Calculated properties

compound; system; method; remark; peak cross-section of the O K-edge absorption (1st of 3 peaks) [Mb]; peak cross-section of the O K-edge absorption (2nd of 3 peaks) [Mb]; peak cross-section of the O K-edge absorption (3rd of 3 peaks) [Mb]
InGaZnO4 (amorphous); O atom (neighbours Ga at 1.85 Å (which has 4 O), Ga at 1.95 Å (5 O), Ga at 2.14 Å (6 O), In at 2.17 Å (6 O)), no defects, quench #5, broadening = 1 eV, energy calibrated to expt. ZnO peak; r2SCAN with half a core hole; "not checked against measurements; a learned potential made the glass"; 1.04; 1.12; 0.92